{"formula": "the gas-phase reaction Ti(NHMe)(NMe2)3 → TiH(NMe2)3 + HN=CH2", "xc": "r2SCAN-D4//PBE0-D3(BJ)", "remark": "not checked against measurements", "activation enthalpy at 298 K (one step) [kJ/mol]": 210.1}
{"formula": "exchange reaction PtCl₂(CO)₂(g) + AlI₃(g) → PtClI(CO)₂(g) + AlClI₂(g)", "xc": "r2SCAN-D4//ωB97X-D3(BJ)", "remark": "not checked against measurements; the saddle lies below the separated products", "activation enthalpy at 298 K (from separated reactants, singlet path) [kJ/mol]": -59.2}
{"formula": "gas-phase reaction BH2(NiPr2) → BH + HNiPr2", "xc": "ωB97M-V//PBE0-D3(BJ)", "remark": "not checked against measurements; the saddle lies below the separated products; the program warned about an electronic state", "activation enthalpy at 298 K (one step) [kJ/mol]": 434.8, "Gibbs energy of activation at 298 K and 1 bar (one step) [kJ/mol]": 434, "Gibbs energy of activation at 500 K and 1 bar (one step) [kJ/mol]": 433, "Gibbs energy of activation at 700 K and 1 bar (one step) [kJ/mol]": 433}
{"formula": "gas-phase reaction In(dmap)3 + H2O → In(OH)(dmap)2 + Hdmap", "case": "dmap: 1-dimethylamino-2-propoxo", "xc": "PBE0-D3(BJ)", "remark": "not checked against measurements; the saddle lies below the separated products; the reactants first form a complex; the barrier from the reactants' complex may be much higher", "activation enthalpy at 298 K (one step, from separated reactants) [kJ/mol]": -16.9, "activation entropy at 298 K and 1 bar (one step, from separated reactants) [J/(mol K)]": -169}
{"formula": "the gas-phase reaction Se(OMe)2 + NH3 → Se(NH2)(OMe) + MeOH", "xc": "CCSD(T)//PBE0-D3(BJ)", "remark": "not checked against measurements; the barrier from the reactants' complex may be much higher", "activation enthalpy at 298 K (one step, from separated reactants) [kJ/mol]": 137.2}
{"formula": "gas-phase reaction BMe2(nPr) → BHMe2 + propene", "xc": "PBE0-D3(BJ)//ωB97M-V", "remark": "the same calculation in ωB97M-V missed its lab check; the saddle lies below the separated products", "activation enthalpy at 298 K (one step) [kJ/mol]": 124.9}
{"formula": "gas-phase reaction SiH4 → SiH2 + H2", "xc": "ωB97M-V//PBE0-D3(BJ)", "remark": "this method missed its lab check on main-group barriers; the saddle lies below the separated products", "activation enthalpy at 298 K (one step) [kJ/mol]": 233.6}
{"formula": "gas-phase reaction BH2N(C(CH3)(NCH3))(CH3) → CH3NC(CH3)NCH2 + BH3", "xc": "r2SCAN-D4//PBE0-D3(BJ)", "remark": "the same calculation in ωB97M-V missed its lab check on main-group barriers; the saddle lies below the separated products", "activation enthalpy at 298 K (one step) [kJ/mol]": 128.5}
{"formula": "gas-phase reaction HfCpCl3 + Si(OCH3)(OSiH3)3 → Hf(CH3O)CpCl2 + SiCl(OSiH3)3", "case": "second reactant: a molecular model of a methoxy group; surface modeled: silica", "xc": "r2SCAN-D4//ωB97X-D3(BJ)", "remark": "not checked against measurements; another of the model's groups binds in the highest saddle, which may lie too low", "activation enthalpy at 298 K (from separated reactants, singlet path) [kJ/mol]": 42.7}
{"formula": "gas-phase reaction ZrEt4 + H2S → ZrEt3(SH) + C2H6", "xc": "r2SCAN-D4//PBE0-D3(BJ)", "remark": "not checked against measurements; the barrier from the reactants' complex may be much higher", "activation enthalpy at 298 K (one step, from separated reactants) [kJ/mol]": -8.5}
{"formula": "gas-phase reaction Hf(CH3O)(MeCp)2(CH3) → Hf(HCHO)(MeCp)2 + CH4", "xc": "RPBE//PBE0-D3(BJ)", "remark": "the same calculation in ωB97M-V missed its lab check on main-group barriers", "activation enthalpy at 298 K (one step) [kJ/mol]": 147.2}
{"formula": "gas-phase reaction Ti(OtBu)4 → Ti(OH)(OtBu)3 + Me2C=CH2", "xc": "PBE0-D3(BJ)", "remark": "not checked against measurements", "activation enthalpy at 298 K (one step) [kJ/mol]": 221.3, "activation entropy at 298 K and 1 bar (one step) [J/(mol K)]": 6}
{"formula": "exchange reaction SiH₃N(CH₃)₂(g) + AlI₃(g) → SiH₂IN(CH₃)₂(g) + AlHI₂(g)", "xc": "ωB97M-V//ωB97X-D3(BJ)", "remark": "not checked against measurements; the saddle lies below the separated products", "activation enthalpy at 298 K (from separated reactants, singlet path) [kJ/mol]": 25.7}
{"formula": "gas-phase reaction Hf(N(CH3)2)3Cp + HOSiH2OSiH2OH → Hf(OSiH2OSiH2OH)(N(CH3)2)2Cp + HN(CH3)2", "case": "second reactant: a molecular model of a pair of neighbouring silanols; surface modeled: silica", "xc": "PW6B95-D3(BJ)//ωB97X-D3(BJ)", "remark": "not checked against measurements; a proton relay through the neighboring OH wasn't searched, and can be far lower", "activation enthalpy at 298 K (from separated reactants, singlet path) [kJ/mol]": -52.1}
{"formula": "gas-phase abstraction Ru(dmpd)2 + CH3 → Ru(CH3C(CH2)CHC(CH2)CH2)(dmpd) + CH4", "case": "dmpd: 2,4-dimethylpentadienyl", "xc": "PW6B95-D3(BJ)//ωB97X-D3(BJ)", "remark": "the same calculation in ωB97M-V missed its lab check on activation energies", "activation enthalpy at 298 K (from separated reactants, doublet path) [kJ/mol]": 30.9}
{"formula": "gas-phase reaction Li(OEt) → LiH + MeCHO", "xc": "ωB97M-V//PBE0-D3(BJ)", "remark": "not checked against measurements; the saddle lies below the separated products", "activation enthalpy at 298 K (one step) [kJ/mol]": 130.5, "Gibbs energy of activation at 298 K and 1 bar (one step) [kJ/mol]": 128, "Gibbs energy of activation at 500 K and 1 bar (one step) [kJ/mol]": 125, "Gibbs energy of activation at 700 K and 1 bar (one step) [kJ/mol]": 122}
{"formula": "the gas-phase protolysis Rh(Me-amd)(CO)2 + CH3OH → Rh(CH3O)(CO)2 + HMe-amd", "case": "HMe-amd: N,N'-dimethylacetamidine, Me-amd: N,N'-dimethylacetamidinate", "xc": "PW6B95-D3(BJ)//ωB97X-D3(BJ)", "remark": "the same calculation in ωB97M-V missed its lab check on activation energies; the saddle lies below the separated products", "activation enthalpy at 298 K (from separated reactants, singlet path) [kJ/mol]": 19.9}
{"formula": "gas-phase reaction SiH4 + H2S → SiH3(SH) + H2", "xc": "ωB97M(2)//PBE0-D3(BJ)", "remark": "not checked against measurements; the barrier from the reactants' complex may be much higher", "activation enthalpy at 298 K (one step, from separated reactants) [kJ/mol]": 213.3}
{"formula": "gas-phase reaction Nb(OtBu)5 + H2O → Nb(OH)(OtBu)4 + tBuOH", "xc": "ωB97M-V//PBE0-D3(BJ)", "remark": "not checked against measurements; the saddle lies below the separated products; the reactants first form a complex; the barrier from the reactants' complex may be much higher", "activation enthalpy at 298 K (one step, from separated reactants) [kJ/mol]": -21.3, "Gibbs energy of activation at 298 K and 1 bar (one step, from separated reactants) [kJ/mol]": 31, "Gibbs energy of activation at 500 K and 1 bar (one step, from separated reactants) [kJ/mol]": 66, "Gibbs energy of activation at 700 K and 1 bar (one step, from separated reactants) [kJ/mol]": 100}
{"formula": "gas-phase reaction Si(CH3)3(NHSi(CH3)3) + cyclo[CH2SiH2CH2SiH2] → Si(CH3)3(CH2SiH2CH2SiH2NHSi(CH3)3)", "case": "second reactant: a molecular model of a carbosilane ring of two Si; surface modeled: a low-k organosilicate", "xc": "r2SCAN-D4//ωB97X-D3(BJ)", "remark": "not checked against measurements", "activation enthalpy at 298 K (from separated reactants, singlet path) [kJ/mol]": 161.0}
{"formula": "gas-phase protolysis MoO2Cl2 + CH3CH(CH3)OH → MoO2(CH3CH(CH3)O)Cl + HCl", "xc": "PBE0-D3(BJ)//ωB97X-D3(BJ)", "remark": "the same calculation in ωB97M-V missed its lab check on activation energies", "activation enthalpy at 298 K (from separated reactants, singlet path) [kJ/mol]": 13.6}
{"formula": "the gas-phase reaction VO(OiPr)3 + HF → VOF(OiPr)2 + iPrOH", "xc": "ωB97M-V//PBE0-D3(BJ)", "remark": "not checked against measurements; the barrier from the reactants' complex may be much higher", "activation enthalpy at 298 K (one step, from separated reactants) [kJ/mol]": 16.0, "Gibbs energy of activation at 298 K and 1 bar (one step, from separated reactants) [kJ/mol]": 56, "Gibbs energy of activation at 500 K and 1 bar (one step, from separated reactants) [kJ/mol]": 84, "Gibbs energy of activation at 700 K and 1 bar (one step, from separated reactants) [kJ/mol]": 112}
{"formula": "gas-phase reaction Rh(Me-amd)(cod) + H2 → RhH(cod) + HMe-amd", "case": "Me-amd: N,N'-dimethylacetamidinato, cod: 1,5-cyclooctadiene", "xc": "CCSD(T)//PBE0-D3(BJ)", "remark": "not checked against measurements; the saddle lies below the separated products; oxidative addition wasn't searched", "activation enthalpy at 298 K (one step, from separated reactants) [kJ/mol]": 74.3}
{"formula": "the gas-phase reaction Al(hfac)3 + H2O → Al(OH)(hfac)2 + Hhfac", "case": "hfac: hexafluoroacetylacetonato", "xc": "ωB97M(2)//PBE0-D3(BJ)", "remark": "not checked against measurements; the saddle lies below the separated products; the barrier from the reactants' complex may be much higher", "activation enthalpy at 298 K (one step, from separated reactants) [kJ/mol]": 91.3}
{"formula": "vapor-phase conversion of CuCl into CuHCl₂ via HCl oxidative addition", "xc": "r2SCAN-D4//ωB97X-D3(BJ)", "remark": "the same calculation in ωB97M-V missed its lab check on activation energies", "activation enthalpy at 298 K (from separated reactants, triplet path) [kJ/mol]": 168.0}
{"formula": "gas-phase reaction BCl2(OEt) → BHCl2 + MeCHO", "xc": "r2SCAN-D4//PBE0-D3(BJ)", "remark": "not checked against measurements", "activation enthalpy at 298 K (one step) [kJ/mol]": 225.9}
{"formula": "gas-phase reaction Ru(C2H5)Cp(CO) + Si(CH3)(OSiH3)3 → Ru(Si(OSiH3)3)(C2H5)(CH3)Cp(CO)", "case": "second reactant: a molecular model of a methyl; surface modeled: a low-k organosilicate", "xc": "PW6B95-D3(BJ)//ωB97X-D3(BJ)", "remark": "not checked against measurements; another of the model's groups binds in the highest saddle, which may lie too low; part of the path wasn't followed, so the barrier may be higher", "activation enthalpy at 298 K (from separated reactants, singlet path) [kJ/mol]": 62.0}
{"formula": "gas-phase abstraction Si(CH3)3(N(CH3)2) + CH3 → Si(CH3)3(N(CH2)(CH3)) + CH4", "xc": "PW6B95-D3(BJ)//ωB97X-D3(BJ)", "remark": "the same calculation in ωB97M-V missed its lab check on activation energies", "activation enthalpy at 298 K (from separated reactants, doublet path) [kJ/mol]": 20.8}
{"formula": "gas-phase reaction SiH2F2 → SiHF + HF", "xc": "CCSD(T)//PBE0-D3(BJ)", "remark": "the same calculation in ωB97M-V missed its lab check on main-group barriers", "activation enthalpy at 298 K (one step) [kJ/mol]": 382.3}
{"formula": "the gas-phase reaction SiHMe3 + H2O → SiMe3(OH) + H2", "xc": "r2SCAN-D4//PBE0-D3(BJ)", "remark": "not checked against measurements; the barrier from the reactants' complex may be much higher", "activation enthalpy at 298 K (one step, from separated reactants) [kJ/mol]": 139.9}
{"formula": "exchange reaction TaCl₅(g) + SiH(CH₃)₃(g) → TaHCl₄(g) + SiCl(CH₃)₃(g)", "xc": "PW6B95-D3(BJ)//ωB97X-D3(BJ)", "remark": "not checked against measurements", "activation enthalpy at 298 K (from separated reactants, singlet path) [kJ/mol]": 42.1}
{"formula": "gas-phase protolysis CoCp2 + HCl → CoCpCl + CpH", "xc": "PW6B95-D3(BJ)//ωB97X-D3(BJ)", "remark": "the same calculation in ωB97M-V missed its lab check on activation energies; a lower saddle may exist", "activation enthalpy at 298 K (from separated reactants, doublet path) [kJ/mol]": 99.3}